DFT results

| Crystal | Space group | Functional | Result |
|---|---|---|---|
| NaZnP | P4/nmm | HSE06 | computed direct band gap 1.79 eV |
| Ge<sub>3</sub>Se<sub>2</sub>Br<sub>2</sub> | Pc, no. 7 | r2SCAN+rVV10 | heat of formation -0.33 eV atom⁻¹ |
| Sn(NH3)2Br2 | Fmm2 | r2SCAN+rVV10 | heat of formation -0.55 eV atom⁻¹ |
| NbBS | P-3m1, no. 164 | isotropic Eliashberg theory in PBEsol | isotropic Migdal–Eliashberg critical temperature 0.4 K |